Computed values

crystal; case; functional; remark; result
clean wurtzite ZnO(10-10) slab; ordered monolayer of the amine C4H11N (R-NH2 → RNH2*, R = butyl); r2SCAN+rVV10 on rev-vdW-DF2 geometries; "not checked against measurements; a small difference, which magnifies errors"; "ΔE per added molecule (2.98 → 3.98 molecules/nm², ΔE < 0 favorable) -1.1 eV; ΔE per added molecule (3.98 → 4.47 molecules/nm², ΔE < 0 favorable) -1.0 eV"
uncoated rutile-phase SnO₂(110); ordered monolayer of the phosphonic acid C12H11O3P (R-PO(OH)2 → RPO3H* + H*, R = biphenyl-4-yl, H* on a surface anion); BEEF-vdW on rev-vdW-DF2 geometries; "not checked against measurements; sensitive to the slab's thickness; a small difference, which magnifies errors; at one density or more, not every molecule is bonded to the surface; at one density or more, protons moved, so the layer isn't quite the equation's product; at one density or more, a proton has passed between the heads, so the equation gives their average form"; ΔE per added molecule (3.11 → 4.66 molecules/nm², ΔE < 0 favorable) -0.6 eV
adsorbate-free AlN(10-10); ordered monolayer of the amine C18H39N (R-NH2 → RNH2*, R = octadecyl); BEEF-vdW on rev-vdW-DF2 geometries; "not checked against measurements; a small difference, which magnifies errors; at one density or more, protons moved, so the layer isn't quite the equation's product"; "ΔE per added molecule (2.59 → 3.24 molecules/nm², ΔE < 0 favorable) -3.2 eV; ΔE per added molecule (3.24 → 4.32 molecules/nm², ΔE < 0 favorable) -2.5 eV"
uncoated rutile-phase TiO₂(110); ordered monolayer of the amine C18H39N (R-NH2 → RNH2*, R = octadecyl); optB88-vdW on rev-vdW-DF2 geometries; "not checked against measurements; sensitive to the slab's thickness; a small difference, which magnifies errors; at one density or more, not every molecule is bonded to the surface"; ΔE per added molecule (3.49 → 5.23 molecules/nm², ΔE < 0 favorable) -2.7 eV
bare (-111) surface of the monoclinic polymorph of ZrO₂; ordered monolayer of the sulfonic acid C4H10O3S (R-SO3H → RSO3* + H*, R = butyl, H* on a surface anion); BEEF-vdW on rev-vdW-DF2 geometries; "not checked against measurements; a small difference, which magnifies errors"; ΔE per added molecule (2.25 → 4.51 molecules/nm², ΔE < 0 favorable) -1.3 eV
bare NiAl(110); ordered monolayer of the sulfonic acid C6H6O3S (R-SO3H → RSO3* + ½ H2, R = phenyl); optB88-vdW on rev-vdW-DF2 geometries; "not checked against measurements; a small difference, which magnifies errors"; ΔE per added molecule (3.46 → 4.33 molecules/nm², ΔE < 0 favorable) -1.0 eV
unmodified aluminum (111); ordered monolayer of the carboxylic acid C12H24O3 (R-COOH → RCOO* + ½ H2, R = 11-hydroxyundecyl); r2SCAN+rVV10 on rev-vdW-DF2 geometries; "not checked against measurements; a thicker slab binds a little more weakly; a small difference, which magnifies errors"; "ΔE per added molecule (3.63 → 4.15 molecules/nm², ΔE < 0 favorable) -2.5 eV; ΔE per added molecule (4.15 → 4.84 molecules/nm², ΔE < 0 favorable) -3.0 eV"
bare tetragonal SrTiO3(001), TiO2-ended; ordered monolayer of the alcohol C4H10O (R-OH → RO* + H*, R = butyl, H* on a surface anion); BEEF-vdW on rev-vdW-DF2 geometries; "not checked against measurements; a small difference, which magnifies errors; at one density or more, protons moved, so the layer isn't quite the equation's product"; ΔE per added molecule (3.30 → 4.95 molecules/nm², ΔE < 0 favorable) -1.1 eV
uncoated rutile-phase GeO₂(110); ordered monolayer of the sulfonic acid C6H6O3S (R-SO3H → RSO3* + H*, R = phenyl, H* on a surface anion); rev-vdW-DF2; "not checked against measurements; sensitive to the slab's thickness; a small difference, which magnifies errors; at one density or more, not every molecule is bonded to the surface; at one density or more, protons moved, so the layer isn't quite the equation's product"; ΔE per added molecule (3.74 → 4.20 molecules/nm², ΔE < 0 favorable) 0.3 eV